Calculated properties

4H-SiC, Mg substituting for Si paired with P substituting for C, 4H polytype, charge -1, C3v symmetry / r²SCAN / mean separation of the defect's magnesium atom from 3 neighbouring carbon atoms: 2.038 Å / total spin magnetic moment: 0 Bohr magnetons